First-principles data

Q: What does B3LYP-D4/C-PCM with no outer waters give for [CrF3(H2O)]⁻ dissolved in water (square planar, quintet)?
A: The highest harmonic wavenumber is 3828 cm-1.

Task: estimate the B3LYP-D4/C-PCM with no outer waters result for [Ga(C3H2O4)(H2O)4]⁺ dissolved in water (octahedral, singlet, ligand bound by 2 carboxyl O; ligand, in any protonation state: malonate).
Answer: highest harmonic wavenumber 3796 cm-1

Task: estimate the B3LYP-D4/C-PCM with no outer waters result for aqueous [Ge(H2PO4)2(OH)2(H2O)] (trigonal bipyramidal, singlet, ligand bound by 2 phosphoryl O, protonated at phosphoryl O ×4; ligand, in any protonation state: phosphate).
Answer: highest harmonic wavenumber 3779 cm-1

Task: estimate the B3LYP-D4/C-PCM with no outer waters result for [Ni(NH3)2(H2O)4]2+ (solvent: water) (S = 1 state in an octahedral environment).
Answer: highest harmonic wavenumber 3828 cm-1

Q: What does B3LYP-D4/C-PCM with no outer waters give for [Y(NH3)(OH)(H2O)6]2+ (solvent: water) (triangular dodecahedron, spin multiplicity 1)?
A: The highest harmonic wavenumber is 3838 cm-1.

Task: estimate the B3LYP-D4/C-PCM with no outer waters result for [Co(C6H5O)(H2O)5]⁺ dissolved in water (octahedral, quartet, ligand bound by 1 phenolic O; ligand, in any protonation state: phenolate).
Answer: highest harmonic wavenumber 3831 cm-1

Q: What does B3LYP-D4/C-PCM with no outer waters give for [Ti(C6H11NO4)(OH)2] dissolved in water (distorted octahedral, singlet, ligand bound by 1 alcohol O, 1 alcohol OH, 1 amine N and 1 carboxyl O, protonated at coordinated alcohol O; ligand, in any protonation state: bicinate)?
A: The highest harmonic wavenumber is 3799 cm-1.

Task: estimate the B3LYP-D4/C-PCM with no outer waters result for [Ag(C2H8N2)(H2O)2]⁺ dissolved in water (roughly tetrahedral, singlet, ligand bound by 2 amine N; ligand, in any protonation state: ethylenediamine).
Answer: highest harmonic wavenumber 3844 cm-1

Q: What does B3LYP-D4/C-PCM with no outer waters give for aqueous [Ni(C2H3N3)(H2O)5]²⁺ (octahedral, triplet, ligand bound by 1 ring N, protonated at ring N; ligand, in any protonation state: 1,2,3-triazole) (remark: a structure keeps a stray imaginary mode)?
A: The highest harmonic wavenumber is 3822 cm-1.

Q: What does B3LYP-D4/C-PCM with no outer waters give for aqueous [Cu(C2H4NO2)(H2O)3]⁺ (square pyramidal, doublet, ligand bound by 1 O on N and 1 carbonyl O, protonated at amide N; ligand, in any protonation state: acetohydroxamate)?
A: The highest harmonic wavenumber is 3835 cm-1.

Task: estimate the B3LYP-D4/C-PCM with no outer waters result for [MoO2(O2)(OH)]⁻ dissolved in water (roughly trigonal bipyramidal, singlet, ligand bound by 2 O; ligand, in any protonation state: peroxide).
Answer: highest harmonic wavenumber 3786 cm-1

Q: What does B3LYP-D4/C-PCM with no outer waters give for [Zn(SO4)(OH)(H2O)4]⁻ dissolved in water (octahedral, singlet, ligand bound by 1 sulfuryl O; ligand, in any protonation state: sulfate)?
A: The highest harmonic wavenumber is 3836 cm-1.

Q: What does B3LYP-D4/C-PCM with no outer waters give for [Au(C6H4N3)(H2O)] dissolved in water (linear, singlet, ligand bound by 1 ring N; ligand, in any protonation state: benzotriazole)?
A: The highest harmonic wavenumber is 3782 cm-1.

Q: What does B3LYP-D4/C-PCM with no outer waters give for the water-solvated anion C6H5O3⁻ (singlet; ligand, in any protonation state: maltolate)?
A: The highest harmonic wavenumber is 3235 cm-1.

Task: estimate the B3LYP-D4/C-PCM with no outer waters result for [Y(NH2OH)(H2O)7]³⁺ in aqueous solution (square antiprismatic, singlet, ligand bound by 1 O on N, protonated at amine N; ligand, in any protonation state: hydroxylamine).
Answer: highest harmonic wavenumber 3836 cm-1

Task: estimate the B3LYP-D4/C-PCM with no outer waters result for [Ru(C7H6N2)(H2O)5]³⁺ in aqueous solution (octahedral, doublet, ligand bound by 1 ring N, protonated at ring N; ligand, in any protonation state: benzimidazole).
Answer: highest harmonic wavenumber 3790 cm-1